Simulation summary

Task: estimate the LDA result for the (10-11) surface of R8 Si [R-3] (10.5 Å film, hydrogen-capped) (remark: doubtful: it includes the strain energy of another functional's geometry).
Answer: excess energy per unit surface area vs. the bulk and free H2 molecules -0.045 J m⁻²

Q: What does SCAN give for the (001) face of germanium (Ge) (slab thickness 10.0 Å, H-passivated)?
A: The excess energy per unit surface area vs. the bulk and free H2 molecules is 0.680 J m⁻².

Q: What does PBEsol give for a (100)-oriented ordered Si0.5Ge0.5 surface [Pmma] (slab thickness 5.9 Å, H-passivated)?
A: The excess energy per unit surface area vs. the bulk and free H2 molecules is 0.260 J m⁻².